Simulation summary

Q: What does r²SCAN give for TiGe in Pnma?
A: The temperature coefficient of resistivity at 300 K is 0.39 % per K, the 77 K resistivity is 3.4 micro-ohm cm, the resistivity of a 8 nm nanowire along the most favorable of the three axes at 300 K is 72 micro-ohm cm, the current-weighted carrier mean free path ℓ (300 K) is 15 nm, the transport relaxation time τtr (Drude model, 300 K) is 42 fs and the electronic contribution to the thermal conductivity at 300 K (Wiedemann–Franz law) is 24 W m-1 K-1.

Q: What does r²SCAN give for low-temperature La2WO6?
A: The La phonon band center is 129 cm-1, the W phonon band center is 190 cm-1 and the O phonon band center is 416 cm-1.

Q: What does r2SCAN+rVV10 give for CaSnS2 in P2_1/m?
A: The rms displacement of Ca along the a axis at 298 K is 0.101 Å, the rms displacement of Ca along the b axis at 298 K is 0.098 Å, the rms displacement of Ca along c at 298 K is 0.093 Å, the rms displacement of Sn along the a axis at 298 K is 0.115 Å, the rms displacement of Sn along the b axis at 298 K is 0.106 Å and the rms displacement of Sn along c at 298 K is 0.156 Å.

Task: estimate the r²SCAN result for Ba3Bi2(PO4)4 in C2/c.
Answer: frequency ω of the strongest infrared-active mode 879 cm-1, intensity of the strongest infrared line 2210 km/mol, ΣI_IR 17256 km/mol and highest polar longitudinal optical phonon frequency 1183 cm-1